At the rev-vdW-DF2 level, the reaction cyclo[C(CH3)(SiCl)CHCHCHCH]* → (MeCp)* + SiCl* on Si-terminated HfSi(210) (axes b < c < a) (remark: a lower path, on which other bonds change too, may exist) shows a C-Si bond length in the transition state (breaking bond) of 2.90 angstrom, a magnitude of the imaginary vibrational wavenumber at the saddle point, slab kept rigid of 56 cm^-1, a net QTAIM charge on the adsorbate in the transition state of -0.87 e and a ZPE correction to the forward barrier of -0.03 eV.